First-principles data

isolated system of one neutral iron atom and one neutral lanthanum atom, lowest electronic state found, the interaction energy over the bare nuclei's repulsion | scalar-relativistic r²SCAN (remark: not checked against measurements) | screening function of the repulsive pair potential at 0.7 Å 0.0216 | screening function of the repulsive pair potential at 0.8 Å 0.0145 | screening function of the repulsive pair potential at 0.9 Å 0.00953
isolated system of one neutral vanadium atom and one neutral tantalum atom, lowest electronic state found, the interaction energy over the bare nuclei's repulsion | scalar-relativistic r²SCAN (remark: not checked against measurements) | screening function of the repulsive pair potential at 0.7 Å 0.0185 | screening function of the repulsive pair potential at 0.8 Å 0.0119 | screening function of the repulsive pair potential at 0.9 Å 0.00769
isolated system of one neutral cobalt atom and one neutral ruthenium atom, lowest electronic state found, the interaction energy over the bare nuclei's repulsion | scalar-relativistic r²SCAN (remark: not checked against measurements) | screening function of the repulsive pair potential at 0.3 Å 0.134 | screening function of the repulsive pair potential at 0.35 Å 0.105 | screening function of the repulsive pair potential at 0.4 Å 0.0835 | screening function of the repulsive pair potential at 0.45 Å 0.0670 | screening function of the repulsive pair potential at 0.5 Å 0.0545 | screening function of the repulsive pair potential at 0.6 Å 0.0353
isolated system of one neutral lithium atom and one neutral tantalum atom, lowest electronic state found, the interaction energy over the bare nuclei's repulsion | scalar-relativistic r²SCAN (remark: not checked against measurements; lacks spin-orbit coupling, which matters here) | screening function of the repulsive pair potential at 0.7 Å 0.0270 | screening function of the repulsive pair potential at 0.8 Å 0.0191 | screening function of the repulsive pair potential at 0.9 Å 0.0135 | screening function of the repulsive pair potential at 1 Å 0.00952 | screening function of the repulsive pair potential at 1.1 Å 0.00668 | screening function of the repulsive pair potential at 1.2 Å 0.00473
isolated system of one neutral selenium atom and one neutral zirconium atom, lowest electronic state found, the interaction energy over the bare nuclei's repulsion | scalar-relativistic r²SCAN (remark: not checked against measurements) | screening function of the repulsive pair potential at 0.3 Å 0.132 | screening function of the repulsive pair potential at 0.35 Å 0.104 | screening function of the repulsive pair potential at 0.4 Å 0.0821 | screening function of the repulsive pair potential at 0.45 Å 0.0666 | screening function of the repulsive pair potential at 0.5 Å 0.0548 | screening function of the repulsive pair potential at 0.6 Å 0.0349
isolated system of one neutral phosphorus atom and one neutral rhodium atom, lowest electronic state found, the interaction energy over the bare nuclei's repulsion | scalar-relativistic r²SCAN (remark: not checked against measurements) | screening function of the repulsive pair potential at 1.8 Å -0.000466 | screening function of the repulsive pair potential at 2 Å -0.000643
isolated system of one neutral boron atom and one neutral titanium atom, lowest electronic state found, the interaction energy over the bare nuclei's repulsion | scalar-relativistic r²SCAN (remark: not checked against measurements; r2SCAN's free Ti atom has a configuration that isn't the lowest in CCSD(T)) | screening function of the repulsive pair potential at 0.6 Å 0.0653 | screening function of the repulsive pair potential at 0.7 Å 0.0439 | screening function of the repulsive pair potential at 0.8 Å 0.0284 | screening function of the repulsive pair potential at 0.9 Å 0.0182 | screening function of the repulsive pair potential at 1 Å 0.0115 | screening function of the repulsive pair potential at 1.1 Å 0.00708
isolated system of one neutral neon atom and one neutral sodium atom, lowest electronic state found, the interaction energy over the bare nuclei's repulsion | scalar-relativistic r²SCAN (remark: not checked against measurements) | screening function of the repulsive pair potential at 2.4 Å 0.000190 | screening function of the repulsive pair potential at 2.6 Å 0.000141 | screening function of the repulsive pair potential at 2.8 Å 0.000106
an isolated pair of neutral In and Sn atoms, lowest electronic state found, the interaction energy over the bare nuclei's repulsion | scalar-relativistic r²SCAN (remark: not checked against measurements) | screening function of the repulsive pair potential at 2.4 Å -9.83e-05
isolated system of one neutral helium atom and one neutral oxygen atom, lowest electronic state found, the interaction energy over the bare nuclei's repulsion | scalar-relativistic r²SCAN (remark: not checked against measurements) | screening function of the repulsive pair potential at 2 Å 0.00112 | screening function of the repulsive pair potential at 2.2 Å 0.000513 | screening function of the repulsive pair potential at 2.4 Å 0.000226
an isolated pair of neutral Rb and Lu atoms, lowest electronic state found, the interaction energy over the bare nuclei's repulsion | scalar-relativistic r²SCAN (remark: not checked against measurements) | screening function of the repulsive pair potential at 2.4 Å 0.000104 | screening function of the repulsive pair potential at 2.6 Å 5.43e-05 | screening function of the repulsive pair potential at 2.8 Å 2.24e-05 | screening function of the repulsive pair potential at 3 Å 2.48e-06 | screening function of the repulsive pair potential at 3.25 Å -9.37e-06
isolated system of one neutral strontium atom and one neutral iridium atom, lowest electronic state found, the interaction energy over the bare nuclei's repulsion | scalar-relativistic r²SCAN (remark: not checked against measurements) | screening function of the repulsive pair potential at 0.35 Å 0.0823 | screening function of the repulsive pair potential at 0.4 Å 0.0647 | screening function of the repulsive pair potential at 0.45 Å 0.0512 | screening function of the repulsive pair potential at 0.5 Å 0.0403 | screening function of the repulsive pair potential at 0.6 Å 0.0257 | screening function of the repulsive pair potential at 0.7 Å 0.0172
isolated system of one neutral aluminum atom and one neutral potassium atom, lowest electronic state found, the interaction energy over the bare nuclei's repulsion | scalar-relativistic r²SCAN (remark: not checked against measurements) | screening function of the repulsive pair potential at 0.125 Å 0.431 | screening function of the repulsive pair potential at 0.15 Å 0.377 | screening function of the repulsive pair potential at 0.2 Å 0.290 | screening function of the repulsive pair potential at 0.25 Å 0.228 | screening function of the repulsive pair potential at 0.3 Å 0.185 | screening function of the repulsive pair potential at 0.35 Å 0.156
isolated neutral Mn–Mn atom pair, lowest electronic state found, the interaction energy over the bare nuclei's repulsion | scalar-relativistic r²SCAN (remark: not checked against measurements) | screening function of the repulsive pair potential at 0.2 Å 0.255 | screening function of the repulsive pair potential at 0.25 Å 0.193 | screening function of the repulsive pair potential at 0.3 Å 0.148 | screening function of the repulsive pair potential at 0.35 Å 0.117 | screening function of the repulsive pair potential at 0.4 Å 0.0943 | screening function of the repulsive pair potential at 0.45 Å 0.0768
isolated system of one neutral hydrogen atom and one neutral nitrogen atom, lowest electronic state found, the interaction energy over the bare nuclei's repulsion | scalar-relativistic r²SCAN (remark: not checked against measurements) | screening function of the repulsive pair potential at 0.05 Å 0.764 | screening function of the repulsive pair potential at 0.07 Å 0.695 | screening function of the repulsive pair potential at 0.1 Å 0.611 | screening function of the repulsive pair potential at 0.125 Å 0.555 | screening function of the repulsive pair potential at 0.15 Å 0.506 | screening function of the repulsive pair potential at 0.2 Å 0.422
isolated system of one neutral silver atom and one neutral platinum atom, lowest electronic state found, the interaction energy over the bare nuclei's repulsion | scalar-relativistic r²SCAN (remark: not checked against measurements; lacks spin-orbit coupling, which matters here) | screening function of the repulsive pair potential at 1.8 Å 0.000191 | screening function of the repulsive pair potential at 2 Å 1.75e-05 | screening function of the repulsive pair potential at 2.2 Å -6.3e-05 | screening function of the repulsive pair potential at 2.4 Å -0.000100